Calculated properties

compound & symmetry & case & theory & remark & total magnetic moment per atom [μB/atom] \\
\hline
IrCr$_5$ & No. 123 & (110) slab, thickness t = 6.0 Å & SOGGA & - & 0.0 \\
CuAsF$_5$ & No. 15 & - & HSEsol & not the ground state & 0.1 \\
Fe$_2$P$_2$O$_7$ & - & thin (010)-oriented layer, thickness of about 12 Å, with substitution of the outermost Fe by Sn & HISS & - & 0.5 \\
OsFrF$_6$ & No. 148 & (11$\bar{2}$0) slab, thickness t = 4.0 Å & DFT-r2SCAN & - & 0.4 \\
CuCoHf$_2$ & No. 123 & - & MS-PBEl & - & 0.1 \\
RhTiCoSe$_4$ & No. 8 & (010) slab, thickness t = 5.2 Å & DFT-r2SCAN & - & 0.4 \\
CuNi$_3$ & No. 166 & (11$\bar{2}$0) slab, thickness t = 6.2 Å & DFT-r2SCAN & - & 0.5 \\
CoPtGe & No. 156 & (11$\bar{2}$0) slab, thickness t = 4.0 Å & BEEF-vdW & - & 0.5 \\
Cu$_5$PtCo & No. 8 & - & DFT-PBEsol & - & 0.2 \\
Fe$_2$YbGe$_2$ & No. 139 & (100) slab, thickness t = 3.9 Å & DFT-PBEsol & - & 0.7 \\
Rh$_3$CuCo$_4$Hf$_8$ & No. 139 & - & DFT-r2SCAN & - & 0.3 \\
CoPd4Al5 & P4/mmm & - & DFT-PBEsol & - & 0.0 \\
Fe2PtPdNi2 & P4/mmm & (101) surface, 7.7 Å film & HSE12s & doubtful: the run may have ended in a false, metastable or unconverged electronic or spin state & 1.6 \\
Fe$_2$HoB$_2$ & No. 139 & - & DFT-PBEsol & - & 1.0 \\
Fe$_6$Ge$_2$P & No. 189 & (10$\bar{1}$0) slab, thickness t = 5.5 Å & DFT-r2SCAN & - & 1.7 \\
SnFe$_3$ & - & thin (10$\bar{1}$0)-oriented layer, thickness of about 9 Å, with substitution of the outermost Sn by Ge & HSE03 & - & 2.1 \\
Mn$_2$HfP$_2$ & No. 139 & (100) slab, thickness t = 3.8 Å & PBEsol+SOC & - & 1.2 \\
PdZnPu & No. 74 & - & DFT-PBEsol & - & 1.9 \\
CrNaCs$_2$F$_6$ & No. 225 & (110) slab, thickness t = 9.2 Å & DFT-PBEsol & - & 0.3 \\
Sn$_3$V$_2$Te$_{10}$ & No. 12 & - & DFT-r2SCAN & - & 0.2 \\
CaCoF4 & I41/a & (001) surface, 5.5 Å film & r2SCAN+rVV10 & - & 0.5 \\
RuGdSi & No. 129 & (100) slab, thickness t = 8.3 Å & DFT-r2SCAN & - & 2.5 \\
CoIr$_2$ & - & thin (110)-oriented layer, ~9 Å thick ({100} of the parent cubic lattice), outermost Co replaced by Rh & WC & - & 0.2 \\
CoSb$_2$O$_3$Br$_2$ & No. 2 & free-standing 2D crystal, 2-layer & vdW-DF2 & not the ground state & 0.4 \\
MnAs$_2$F$_{12}$ & No. 2 & free-standing 2D crystal, 2-layer & rVV10 & - & 0.3 \\
MnNi3 & P63/mmc & (0001) surface, 8.1 Å film & r2SCAN+rVV10 & - & 1.5 \\
Fe$_7$Mn & No. 139 & (100) slab, thickness t = 5.9 Å & vdW-DF2 & - & 2.3 \\
Pd$_6$FeCr & No. 123 & - & MS-PBEl & - & 1.0 \\
Mn2IrN & P-6m2 & (11-20) surface, 9.2 Å film & DFT-r2SCAN & doubtful: the cells may be in different spin or electronic states, so their differences needn't come from the stated change & 1.3 \\
Ni$_2$Pd$_2$Pt$_5$FeCoMn & No. 6 & - & DFT-HSE06 & - & 1.1 \\
Fe$_5$V$_4$Nb & No. 123 & (110) slab, thickness t = 5.9 Å & WC & doubtful & 0.1 \\
SnVHfS$_6$ & No. 8 & free-standing 2D crystal, 1L & r2SCAN+D3(BJ) & - & 0.1 \\